Simulation summary

compound; system; functional; result
gaseous Li(dmae); name: (2-dimethylaminoethoxo)lithium; ωB97X-D3(BJ); "Li Hirshfeld charge 0.45 e; Hirshfeld charge on the 2-dimethylaminoethoxo ligand -0.45 e"
gaseous LiH; name: lithium hydride; ωB97X-D3(BJ); "Li Hirshfeld charge 0.42 e; H Hirshfeld charge -0.42 e"